Calculated properties

compound; system; method; remark; electric quadrupole interaction constant C_Q(⁶⁷Zn) [MHz]; asymmetry ηQ of the quadrupole coupling tensor
amorphous form of InGaZnO4; "Zn atom (bonded to 5 O; 3.78 Å from the defect) at an O vacancy (charge +2; the missing O was bonded to 3 In and 1 Ga; nearest metals Ga at 2.2 Å, In at 2.2 Å, In at 2.3 Å, In at 2.6 Å and Ga at 3.4 Å)"; r²SCAN; "such values missed their lab check; a learned potential made the glass"; -11.9; 0.73